First-principles data

crystal	space group	theory	Drude plasma energy ħω_p [eV]
Fe₇Ni₃	C2/m	r²SCAN, from the optical spectrum	6.34